Computed values

| formula | space group | system | method | mean density of states in a window of roughly ±0.4 eV centred on EF [states/eV per atom] |
|---|---|---|---|---|
| C7Nb3Ta4 | R-3m, no. 166 | Ti_Ta center (site 1 of 2), 8.33% Ti doping | vdW-DF | 0.338 |
| CuInLa | P31m, no. 157 | Pb_In center, 1 out of 9 | DFT-HSE06 | 0.509 |